Computed values

Within r²SCAN+D3(BJ)-ATM, tetragonal ZrSc$_2$MgN$_4$ (#121) is found to have a static dielectric constant ε$_0$ of 11.5.
rhombohedral BiTi$_2$NaO$_6$ (#146) was studied in DFT (PBEsol), where its static dielectric constant ε$_0$ equals 74.4. Measurements on Bi0.5Na0.5TiO3 (alloy, R3c) find a static permittivity of 302.6 (ceramic, at 1 kHz).